RhIr2Pt2 [C2/m] | r²SCAN | zz component of the Ir electric-field-gradient tensor in its principal axis system -1.24 ×10²¹ V/m² | (Vxx − Vyy)/Vzz at the Ir site 0.90 | magnitude of e²qQ/h at the Ir site 24.4 MHz | highest NQR transition frequency for Ir 13.7 MHz
Na4Np3VS8 [R-3m] | HSE06 | computed bandgap energy 0.43 eV
AcAsSe [P4/nmm] | r2SCAN+rVV10 | formation energy from the elements -1.72 eV/atom
Cu3VSeS3 [R3m] | GW (G₀W₀@r2SCAN) | computed smallest valence-to-conduction band separation at the same k-point 2.19 eV | computed electronic band gap Eg with SOC included 1.83 eV | computed spin-orbit-corrected direct band-gap energy 2.19 eV
Sm7Rh3 [P63mc] | r²SCAN | formation energy from the elements -0.57 eV/atom
KLiYF5 [P21/c], electrons | r2SCAN + spin-orbit coupling | Seebeck coefficient S at T = 300 K and doping concentration 1e+21 cm⁻³ -12 μV K⁻¹
SrMg3Ir2 [P6/mmm], 193Ir Mössbauer spectrum | r²SCAN | quadrupolar splitting for Ir -2.56 mm/s | zz component of the Ir electric-field-gradient tensor in its principal axis system -16.0 ×10²¹ V/m² | (Vxx − Vyy)/Vzz at the Ir site 0.50
FeNpTiO6 [P42nm] | r2SCAN+U shifted to the HSE06 gap | α at 589 nm (direct transitions only) 17 per μm
Ni2IrPt [R-3m] | r²SCAN | magnitude of e²qQ/h at the Ir site 143 MHz | highest NQR transition frequency for Ir 71.7 MHz | zz component of the Pt electric-field-gradient tensor in its principal axis system 4.18 ×10²¹ V/m² | (Vxx − Vyy)/Vzz at the Pt site 0.00
KAu2O4 [I41/a], 197Au Mössbauer spectrum | r²SCAN | quadrupolar splitting for Au 1.75 mm/s | zz component of the Au electric-field-gradient tensor in its principal axis system 16.2 ×10²¹ V/m² | (Vxx − Vyy)/Vzz at the Au site 0.33
NaEuAlH6 [F-43m] | r2SCAN+U | TC 15 K | TMF 19 K | TCW 19 K | magnon energy bandwidth 1.9 meV | magnon stiffness constant D 6.2 meV Å² | magnetic exchange stiffness (Aex) 0.18 pJ/m
Sr3Pt4Sn4 [I-43m] | r²SCAN | zz component of the Pt electric-field-gradient tensor in its principal axis system -7.12 ×10²¹ V/m² | (Vxx − Vyy)/Vzz at the Pt site 0.00